Compound & Space group & Case & Method & Remark & (+3/+2) level relative to the valence band maximum [eV] & (+3/+2) level's depth below the conduction band minimum [eV] & (+2/+1) level relative to the valence band maximum [eV] & (+2/+1) level's depth below the conduction band minimum [eV] \\
\hline
HfZrO$_4$ & P$\bar{1}$, triclinic & oxygen-site arsenic, ordered alloy, Wyckoff 2i, site environment 1 Hf + 2 Zr + 1 O, d$_{avg}$ = 2.20 Å & r²SCAN with HSE06 band edges & a charge may not be stable; the host's gap may be too narrow; this method missed its lab check & 2.69 & 2.69 & 2.73 & 2.65 \\